r²SCAN predicts that intermetallic ScPd2Al2 (space group C2/m, #12) has a shortest Pd–Al bond length of 2.51 Å and a shortest Sc–Pd bond length of 2.79 Å.

r²SCAN+U+rVV10 predicts that the cesium magnesium chromium chloride CsMgCrCl6 (space group P312, #149) has a shortest Cr–Cl bond length of 2.36 Å, a shortest Mg–Cl bond length of 2.49 Å and a shortest Cs–Cl bond length of 3.41 Å.